Sb-for-Si substitution at the Ti(0001)/Si-terminated CoSi₂(111) CSL interface, Γ = 1/0.86 atoms/nm², 7:12 interface supercell, twisted by 10.9°, Ti lattice strained -2.2% and -2.2% by r2SCAN (remark: not checked against measurements; an idealized interface, with no sites tried inside the Ti; the partner has distorted; the fracture surfaces are metastable; the host has moments that may be an artifact; the interface was relaxed in a higher electronic state; the conductor would break within itself first) => ΔE_FS of a substitutional solute, bulk CoSi₂ site to CoSi₂ fracture surface (negative if bound) -2.37 eV